Formula & Symmetry & System & Theory & Result \\
\hline
SnGe$_3$O$_8$ & Immm & - & PBE+D3(BJ) & hole effective mass m$_h$* harmonically averaged over directions 1.345 m0 \\
YScAl2N4 & P2/m & - & optB88-vdW & hole effective mass m$_h$* harmonically averaged over directions 0.471 m0 \\
InGaPAs & P-4m2 & +1.5% biaxial strain in the (001) plane, other dimensions held & LAK & hole effective mass m$_h$* harmonically averaged over directions 0.143 m0; E(ε) − E(0) 5.594 meV per atom; mean in-plane normal stress in the tension-positive convention 2.283 GPa \\
ScInN$_2$ & C2/m & +3% biaxial strain in the (001) plane, other dimensions held & PBEsol & hole effective mass m$_h$* harmonically averaged over directions 0.594 m0; mean in-plane normal stress in the tension-positive convention 11.52 GPa \\